r2SCAN meta-GGA predicts that GeO2 (germanium oxide) (C2/c, No. 15) has a frequency of the highest optical mode at Γ in the computed cell of 1081 cm⁻¹.
SevenNet-0 (machine-learned potential) gives Hf5Zr3O4 (Cm) a frequency of the highest optical mode at Γ in the computed cell of 646.1 cm⁻¹ and a mixing energy relative to Zr2O and Hf2O in the Pnnm structure of -15.03 meV/atom.
r²SCAN+D3(BJ) predicts that ZnPSe2S (P-1, No. 2) has a frequency of the highest optical mode at Γ in the computed cell of 553.0 cm⁻¹ and a mixing energy relative to ZnPS3 and ZnPSe3 in the R-3 structure of 3.517 meV/atom.
DFT (PBEsol) predicts that ordered BeHg2Te0.5Se2.5 (Cm, No. 8) has a frequency of the highest optical mode at Γ in the computed cell of 491.0 cm⁻¹ and a mixing energy relative to BeHg2Te3 and BeHg2Se3 in the Cmc21 structure of 10.68 meV/atom.
HSE06+D3(BJ) predicts that CuAgS2C2O6F6 (R3, No. 146) has a frequency of the highest optical mode at Γ in the computed cell of 1238 cm⁻¹.
DFT (PBEsol) predicts that SnS2 (tin(IV) sulfide) (I-42d, No. 122) has a frequency of the highest optical mode at Γ in the computed cell of 350.1 cm⁻¹.
SevenNet-0 (machine-learned potential) gives CuInTe2 (copper indium telluride) (I-42d, No. 122) a frequency of the highest optical mode at Γ in the computed cell of 156.2 cm⁻¹.
MACE-MPA-0 (machine-learned potential) predicts that ordered Hf0.25Zr0.25Ti0.5TaGe (Amm2, No. 38) has a frequency of the highest optical mode at Γ in the computed cell of 243.9 cm⁻¹.
r²SCAN+D3(BJ) gives ScSeCl (Pmmn, No. 59) a frequency of the highest optical mode at Γ in the computed cell of 324.8 cm⁻¹.
HSE06 hybrid DFT predicts that Cs4K2Rb2SeS3 (Fmm2) has a frequency of the highest optical mode at Γ in the computed cell of 165.2 cm⁻¹ and a mixing energy relative to Cs2KRbS2 and Cs2KRbSe2 in the P-4m2 structure of 1.757 meV/atom.
DFT (PBEsol) gives Zn2HgSe2Te (Cm, No. 8) a frequency of the highest optical mode at Γ in the computed cell of 209.1 cm⁻¹.
PET-OMAD-S (machine-learned potential) gives Al3GaPNAs2 (Amm2) a frequency of the highest optical mode at Γ in the computed cell of 591.7 cm⁻¹ and a mixing energy relative to Al3GaN2As2 and Al3GaP2As2 in the Amm2 structure of 81.17 meV/atom.
r2SCAN meta-GGA gives ordered LaSn1.5Si0.5Sb (Fmmm, No. 69) a frequency of the highest optical mode at Γ in the computed cell of 151.5 cm⁻¹.
r²SCAN+D3(BJ)-ATM predicts that LiTiIrSi (F-43m, No. 216) has a frequency of the highest optical mode at Γ in the computed cell of 491.2 cm⁻¹.
DFT-LDA predicts that MgO (magnesia) (P4_2/mnm, No. 136) has a frequency of the highest optical mode at Γ in the computed cell of 624.6 cm⁻¹.
HSE06 hybrid DFT gives ordered CsZnAs0.25P0.75 (Imm2, No. 44) a frequency of the highest optical mode at Γ in the computed cell of 324.5 cm⁻¹ and a mixing energy relative to CsZnP and CsZnAs in the P63/mmc structure of 2.624 meV/atom.
SevenNet-l3i5 (machine-learned potential) gives MoCo3 (Pm-3m) a frequency of the highest optical mode at Γ in the computed cell of 307.5 cm⁻¹.
MACE-MPA-0 (machine-learned potential) predicts that Ca2Mg2AgAu3Zn2 (C2, No. 5) has a frequency of the highest optical mode at Γ in the computed cell of 225.1 cm⁻¹ and a mixing energy relative to CaMgAu2Zn and CaMgAg2Zn in the I-4m2 structure of -2.961 meV/atom.
r2SCAN meta-GGA gives ordered Cs0.5Rb0.25K0.25H (Cmmm, No. 65) a frequency of the highest optical mode at Γ in the computed cell of 790.0 cm⁻¹ and a mixing energy relative to Rb3KH4 and Cs3KH4 in the Cmmm structure of 13.90 meV/atom.
HSE06 hybrid DFT predicts that Cu4TiTeS3 (Cm) has a frequency of the highest optical mode at Γ in the computed cell of 442.5 cm⁻¹ and a mixing energy relative to Cu4TiS4 and Cu4TiTe4 in the I-42m structure of 16.58 meV/atom.
MACE-MPA-0 (machine-learned potential) predicts that LaIn2Al2 (I4/mmm, No. 139) has a frequency of the highest optical mode at Γ in the computed cell of 243.9 cm⁻¹.
PBE0 predicts that ordered In0.5GaAl0.5O3 (P1, No. 1) has a frequency of the highest optical mode at Γ in the computed cell of 770.2 cm⁻¹ and a mixing energy relative to In3AlO6 and Ga3AlO6 in the R-3 structure of 25.58 meV/atom.
r2SCAN meta-GGA predicts that PbSn3Se4 (Cmmm, No. 65) has a frequency of the highest optical mode at Γ in the computed cell of 147.8 cm⁻¹.
HSE06 hybrid DFT predicts that ordered Hg0.25Zn0.25Cd0.5S0.25Se0.75 (Cm, No. 8) has a frequency of the highest optical mode at Γ in the computed cell of 286.5 cm⁻¹ and a mixing energy relative to HgZn3SSe3 and HgCd3SSe3 in the Cm structure of 2.715 meV/atom.